First-principles data

Task: estimate the WC result for L12 Pd3Mn (Pm-3m, cubic).
Answer: density of states within about 0.2 eV of the Fermi level 0.981 states/eV per atom, mean Fermi velocity 3.346 10⁵ m/s, spin polarisation near the Fermi level -10.60 % and largest spin moment on one atom 3.934 μB
When Pd3Mn (long-period Cu3Au-type superlattice, I4/mmm) is measured, the ordered moment is 4.1 μB (powder, for Mn, neutron diffraction).

Task: estimate the PBE result for Bi1 Ga1 (P4/mmm, tetragonal).
Answer: density of states within about 0.2 eV of the Fermi level 0.486 states/eV per atom, mean Fermi velocity 9.959 10⁵ m/s, shear modulus (Hill average) 8.23 GPa, Young's modulus (Hill average) 23.17 GPa, elastic constant C11 72.69 GPa and elastic constant C12 25.31 GPa

Task: estimate the PBEsol result for a sheet of Zr2Sn2SSe7 (+2.4% uniaxial strain in its plane, at right angles to a shortest lattice vector, other dimensions held).
Answer: density of states within about 0.2 eV of the Fermi level 0.188 states/eV per atom, energy relative to the unstrained cell 3.541 meV/atom and uniaxial stress, positive in tension 1.217 N/m

Q: What does optB88-vdW give for B4 Sn1 Zn1 (Pmmm, orthorhombic) (P = 4 GPa)?
A: The density of states within about 0.2 eV of the Fermi level is 0.237 states/eV per atom.

Q: What does PBE give for Al1 La2 O6 Ru1 (I4/m, tetragonal) (under uniaxial strain of +2.4% in the [001] direction, other dimensions fixed)?
A: The density of states within about 0.2 eV of the Fermi level is 0.473 states/eV per atom, the spin polarisation near the Fermi level is -94.20 %, the largest spin moment on one atom is 0.567 μB, the energy relative to the unstrained cell is 6.576 meV/atom and the uniaxial stress, positive in tension is 7.050 GPa.

Task: estimate the PBEsol result for Al2 Ni1 Ti1 (Fm-3m, cubic).
Answer: density of states within about 0.2 eV of the Fermi level 1.058 states/eV per atom, mean Fermi velocity 2.024 10⁵ m/s and largest spin moment on one atom 0.000 μB

Task: estimate the PBE+D3(BJ) result for N2 Si1 Zn1 (P-6m2, hexagonal).
Answer: density of states within about 0.2 eV of the Fermi level 0.274 states/eV per atom and mean Fermi velocity 4.970 10⁵ m/s

Q: What does PBEsol give for Li1 Pb2 Zr1 (P4/nmm, tetragonal)?
A: The density of states within about 0.2 eV of the Fermi level is 0.540 states/eV per atom.

Task: estimate the PBEsol result for Nb4AsP3 (Pmm2) (+0.75% uniaxial strain along [010]) (remark: doubtful).
Answer: density of states within about 0.2 eV of the Fermi level 0.133 states/eV per atom

Task: estimate the PBE result for Pd1 Pt3 Si4 (Pm, monoclinic) (-1.6% equibiaxial strain in (001)).
Answer: density of states within about 0.2 eV of the Fermi level 0.250 states/eV per atom, energy relative to the unstrained cell 6.228 meV/atom and mean in-plane stress, positive in tension -4.153 GPa

Task: estimate the r²SCAN result for As1 Mn1 Pt1 (F-43m, cubic) (in the MnPtSb lattice).
Answer: density of states within about 0.2 eV of the Fermi level 0.330 states/eV per atom, mean Fermi velocity 6.867 10⁵ m/s, spin polarisation near the Fermi level 39.60 % and largest spin moment on one atom 4.204 μB

Task: estimate the AM05 result for CsCl-type LiAg (Pm-3m, cubic).
Answer: density of states within about 0.2 eV of the Fermi level 0.295 states/eV per atom, mean Fermi velocity 10.17 10⁵ m/s, shear modulus (Hill average) 13.33 GPa, Young's modulus (Hill average) 36.54 GPa, elastic constant C11 49.83 GPa and elastic constant C12 45.79 GPa

Task: estimate the vdW-DF-cx result for Au2 P2 Pb1 (Cmcm, orthorhombic) (+1.5% equibiaxial strain in (001)).
Answer: density of states within about 0.2 eV of the Fermi level 0.340 states/eV per atom, energy relative to the unstrained cell 5.004 meV/atom and mean in-plane stress, positive in tension 2.492 GPa

Q: What does LDA (VWN) give for Ag1 Cu2 Ni1 (F-43m, cubic) (P = 10 GPa)?
A: The density of states within about 0.2 eV of the Fermi level is 0.428 states/eV per atom and the mean Fermi velocity is 6.088 10⁵ m/s.

Task: estimate the LDA result for MoGeSi (I4mm) (-2% biaxial strain in the (001) plane).
Answer: density of states within about 0.2 eV of the Fermi level 0.162 states/eV per atom and mean Fermi velocity 4.591 10⁵ m/s

Task: estimate the PBE result for Nb1 Pb2 Se6 Sn1 (P4/mmm, tetragonal).
Answer: density of states within about 0.2 eV of the Fermi level 0.303 states/eV per atom

Q: What does PBE give for As1 Sb1 Si1 Zn1 (R3m, rhombohedral) (+0.5% equibiaxial strain in (0001))?
A: The density of states within about 0.2 eV of the Fermi level is 0.333 states/eV per atom, the mean Fermi velocity is 4.284 10⁵ m/s, the energy relative to the unstrained cell is 0.316 meV/atom and the mean in-plane stress, positive in tension is 0.529 GPa.

Q: What does PBE+D3(BJ) give for ordered SnSSe0.5Te0.5 (P3m1, trigonal) ([11-20], [1-100] shear strain component = +2.25%)?
A: The density of states within about 0.2 eV of the Fermi level is 0.237 states/eV per atom, the energy relative to the unstrained cell is 0.789 meV/atom and the shear stress is 0.482 GPa.

Q: What does PBE give for ordered Hf0.2Ti0.8N (Immm, orthorhombic)?
A: The density of states within about 0.2 eV of the Fermi level is 0.419 states/eV per atom.

Task: estimate the PBE result for Hf2 Ni1 (Fm-3m, cubic).
Answer: density of states within about 0.2 eV of the Fermi level 1.554 states/eV per atom and mean Fermi velocity 2.672 10⁵ m/s

Q: What does PBEsol give for Cu1 Ga1 La2 (P4/mmm, tetragonal)?
A: The density of states within about 0.2 eV of the Fermi level is 0.951 states/eV per atom and the mean Fermi velocity is 3.103 10⁵ m/s.

Task: estimate the PBE result for Mo1 Nb1 (Cmmm, orthorhombic) (P = 8 GPa).
Answer: density of states within about 0.2 eV of the Fermi level 0.602 states/eV per atom and mean Fermi velocity 7.948 10⁵ m/s

Task: estimate the RPBE result for Au1 Bi1 In1 (F-43m, cubic).
Answer: density of states within about 0.2 eV of the Fermi level 0.646 states/eV per atom

Q: What does PBEsol give for LaPd5 (P6/mmm) (remark: doubtful: the average over energy may be far from the value at the Fermi level itself, and can even change the other way)?
A: The density of states within about 0.2 eV of the Fermi level is 0.805 states/eV per atom.